First-principles data

formula, space group, system, functional, height relative to the unrelaxed step edge [angstrom], "signed horizontal distance from the ideal, unrelaxed step edge (downhill positive) [angstrom]", minimum In-Ru distance [angstrom]
Ru, "P6_3/mmc, hexagonal", "In solute atom at the (0001) surface, substitutional In on an edge Ru site of the close-packed B-type step ({111}-like microfacet), one solute atom per 8.1 Å of step, unreconstructed stepped (01-19) surface, alternating A- and B-type steps, average terrace width 10.5 Å", PBEsol, 0.25, 0.10, 2.79